According to PBEsol, ReAlPb in P4/nmm has a volume of 18.8 Å³ per atom.
At the PBEsol level, Ag₂AlGaS₄ in I-4 shows a volume of 20.8 Å³ per atom.
At the r2SCAN-L level, Zn₂SSe in R3m shows a volume of 21.3 Å³ per atom.
According to HSE06, CdHgZn₂O₄ in R3m has a volume of 14.2 Å³ per atom.
According to MACE-MPA-0 (machine-learned potential), ZnPSe in Pmn2₁ has a volume of 20.5 Å³ per atom.
At the HSE06 level, PbScO₂F in P2₁/m shows a volume of 16.1 Å³ per atom.
According to r2SCANh, Mg2ZnN2 in C2/m has a volume of 13.2 Å³ per atom.
According to vdW-DF-C09, SiSn in Pmma (+2.4% biaxial strain in the (001) plane) has a volume of 27.9 Å³ per atom.